{"compound": "hydroxylated α-Al2O3(0001), with 5.1 terminal OH and 5.1 bridging OH per nm²", "system": "recoil ejection of Al(OH) from the surface, kick along the outward normal to the group Al(OH) as a whole, which has 3 Al-O bonds to the surface and whose Al lies 2.31 Å below the highest atom, 1.37 nm² cell at 0 K, one trajectory after a recoil of 14.98 eV", "method": "r2SCAN molecular dynamics", "gain in potential energy (at 108.79 fs) [eV]": 12.18}
{"compound": "amorphous In-Ga oxide (In:Ga = 1:5)", "system": "Ga atom (bonded to 5 O; 3.42 Å from the defect) at an O vacancy holding one H (charge -1; as H on metal; the missing O was bonded to 3 Ga; nearest metals Ga at 1.7 Å, Ga at 1.8 Å, Ga at 2.2 Å, In at 3.2 Å and Ga at 3.4 Å)", "method": "r²SCAN", "remark": "such values missed their lab check; a learned potential made the glass; metals trap two of the electrons, and in HSE06 such forms are almost never as stable as charge +1", "quadrupole coupling C_Q of ⁷¹Ga [MHz]": -18.4, "field-gradient asymmetry η": 0.53}
{"compound": "bare Al(111)", "system": "band of the symmetric Si-C stretch of CH3 bonded to Si (one mode per cell) at the reacting site after the step SiMe3* → SiMe2* + Me* (earlier: SiMe3(NMe2) dissociates at its bond to NMe2), 1.1 nm² cell", "method": "rev-vdW-DF2", "remark": "not checked against measurements; the product may have lower forms", "infrared intensity (per cell, field normal to the surface) [km/mol]": 9.7}
{"compound": "polar Pca2₁ phase of ZrO₂ with 3.12 cat.% Zn and compensating vacancies on 1.56% of O sites", "system": "(001) film at +2% biaxial strain, one quasi-random Zr31ZnO63 cell, single domain, axis 1 the long one and 3 along the polarization as counted from fluorite", "method": "r²SCAN", "remark": "not checked against measurements", "elastic constant C11 [GPa]": 206, "elastic constant C22 [GPa]": 343, "elastic constant C33 [GPa]": 344, "elastic constant C23 [GPa]": 107, "elastic constant C13 [GPa]": 61, "elastic constant C12 [GPa]": 56}
{"compound": "elementary step Al(CH₃)ClF* → Al(CH₃)F* + Cl* on D0₂₃-type ZrAl₃(110) with Al termination", "method": "harmonic transition-state theory on RPBE//rev-vdW-DF2", "log10 of the forward rate constant in s⁻¹ (200 °C)": 11.5, "log10 of the forward rate constant in s⁻¹ (300 °C)": 11.7, "log10 of the forward rate constant in s⁻¹ (400 °C)": 11.9, "log10 of the backward rate constant in s⁻¹ (300 °C, per site at unit coverages)": 11.2, "log10 of the reaction probability per collision from the gas (300 °C)": 0.0}
{"compound": "CH₃N(CH₃)CH₂CH₂NCH₃(a) → CH₃N(CH₃)CH₂CH₂NCH₂(a) + H(a) on the Al-terminated (100) face of NiAl", "method": "RPBE//rev-vdW-DF2", "remark": "the barrier may be too low, as DFT didn't follow the whole path", "activation barrier from the adsorbed reactant [eV]": 0.92}
{"compound": "reaction Ir(MeCp)(cod)* → Ir(cod)* + (MeCp)* on Ir(211) precovered with 7.7 O per nm²", "system": "1.82 nm² cell, cod: 1,5-cyclooctadiene", "method": "r2SCAN+rVV10//rev-vdW-DF2", "remark": "the same calculation in rev-vdW-DF2 missed its lab check on clean surfaces' barriers; an adsorbed state may be short-lived; the top lies below the separated reactants or products", "activation barrier from the adsorbed reactant [eV]": -0.15}
{"compound": "one added water molecule (whole or as two hydroxyls) in amorphous Ga2O3", "system": "at a site beside a void where it rests at charge 0 as two hydroxyls, with O bonded to Ga at 1.82 Å, Ga at 2.08 Å, and O bonded to Ga at 1.88 Å, Ga at 1.98 Å, Fermi level at the conduction band minimum, against water vapour", "method": "HSE", "remark": "a learned potential made the glass; not checked against measurements, and a related check on crystals missed; without dispersion; one site in one model", "formation energy (charge 0) [eV]": -1.30}
{"compound": "diamond cubic Si", "space_group": "Fd-3m", "system": "Pt on Si's site next to interstitial F, net spin 0 μB at charge +1 and 1 μB at charge 0, in a metastable form at charge 0", "method": "HISS", "remark": "it has rearranged away from the named sites; such values missed their lab check", "relaxation energy (charge +1, from the geometry of charge 0) [eV]": 0.10, "Huang Rhys factor (charge +1, from the geometry of charge 0)": 6.5, "effective phonon energy (charge +1, along the +1/0 configuration coordinate) [meV]": 15, "relaxation energy (charge 0, from the geometry of charge +1) [eV]": 0.09, "Huang Rhys factor (charge 0, from the geometry of charge +1)": 6.1, "effective phonon energy (charge 0, along the +1/0 configuration coordinate) [meV]": 15}
{"compound": "Ru(0001) with one hcp-bound O atom per four top-layer Ru atoms (2×2 periodicity)", "system": "C atom (bonded to H and 2 C, and to Ru of the surface; one of 2 alike) of intact adsorbed Pt(MeCp)Me3, coverage 0.99 per nm²", "method": "r2SCAN+rVV10", "remark": "partly dissociated, with a bond stretched by over 18%", "bond length C-H [Å]": 1.08, "shortest bond length C-C [Å]": 1.42, "longest bond length C-C [Å]": 1.49, "bond length C-Ru (to the surface) [Å]": 2.32, "height above the adsorbate-free surface's top heavy atom [Å]": 1.2}
{"compound": "Si₃H₈* → SiH₃SiH₂SiH₂* + H* on Si-terminated CoSi₂(111) with 3.4 EtCp nm⁻² preadsorbed", "system": "1.49 nm² cell", "method": "r2SCAN+rVV10//rev-vdW-DF2", "remark": "the same calculation in rev-vdW-DF2 missed its lab check on clean surfaces' barriers; the layer has a lower arrangement that the search missed; the barrier may be too high, as the path starts above the reactants' lowest state", "activation barrier from the adsorbed reactant [eV]": 1.66, "energy of the transition state relative to the gas-phase reactant [eV]": 1.23}
{"compound": "Co₂PdTa₄Se₁₂ (cobalt palladium tantalum selenide)", "space_group": "#12", "system": "r2SCAN structure, axes b < a < c", "method": "r2SCAN + SOC + Boltzmann transport with a constant mean free path", "remark": "the same calculation in r2SCAN missed its lab check; without dispersion, so weakly bound layers or chains may lie too far apart; its Fermi surface is small, so slight doping could change this greatly; may not be converged; so anisotropic that a polycrystal's value can lie far from the mean; numerically unsure, as it hardly conducts in one direction", "ordinary weak-field Hall coefficient at 295 K (negative if electron-like) (averaged over directions) [×10⁻¹⁰ m³/C]": -99.5}
{"compound": "amorphous mixed oxide of indium, gallium and zinc in the atomic proportions 1:1:2", "system": "O atom (neighbours Ga at 1.83 Å (which has 4 O), Zn at 2.07 Å (4 O), In at 2.16 Å (6 O), In at 2.29 Å (6 O)), defect-free, quenched sample 8, 1 eV broadening, energy scale calibrated to ZnO's measured peak", "method": "r2SCAN with a full core hole", "remark": "such values missed their lab check; a learned potential made the glass", "onset of the O K-edge absorption (where the cross-section reaches 0.25 Mb) [eV]": 532.65, "centroid of the O K-edge absorption (over 528 to 548 eV) [eV]": 538.52, "peak energy of the O K-edge absorption (1st of 4 peaks) [eV]": 534.4, "peak energy of the O K-edge absorption (2nd of 4 peaks) [eV]": 537.8, "peak energy of the O K-edge absorption (3rd of 4 peaks) [eV]": 541.0, "peak energy of the O K-edge absorption (4th of 4 peaks) [eV]": 546.0}
{"compound": "defect complex of an oxygen vacancy and an added sulfur atom near the a-Al₂O₃/a-InGaZnO₄ heterointerface", "system": "2.4 Å into the amorphous InGaZnO4 from interface 1", "method": "HSE", "remark": "one site in one model; the glass itself may hold the carrier; the passivant doesn't stay bonded at the defect; includes a wider rearrangement of the stack; an unsure charge correction; this method missed its lab check", "transition level above valence band of amorphous InGaZnO4 (+6/0) [eV]": 1.93}
{"compound": "hafnium zirconate", "space_group": "#7", "system": "V_O-La_Hf pair, polar orthorhombic phase, Hf and Zr in alternate (001) planes, charge -2, spin 1/2, on the O site with 2 Hf and 1 Zr at a mean 2.11 Å, about C1 symmetry, nucleus: Zr with 6 O at 2.05 to 2.38 Å, 5.06 Å from the atom with the most spin", "method": "DD-PBE0 on HSE06 geometries", "remark": "hardly checked against measurements for such a metal; much of the isotropic part may be the PAW potential's error; the isotropic part is numerically unsure by about 3 MHz; the orbital term is left out, and may be large; the isotropic part lacks core polarization", "isotropic ⁹¹Zr hyperfine coupling a [MHz]": 19.1}
{"compound": "gas-phase dissociative ionization e⁻ + Cu(nacnac)(C2H4) → Cu(C2H4)⁺ + nacnac + 2 e⁻", "system": "nacnac: N,N'-dimethyl-2,4-pentanediiminato", "method": "r2SCAN-D4//ωB97X-D3(BJ)", "remark": "not checked against measurements", "thermochemical threshold energy at 0 K [eV]": 11.02}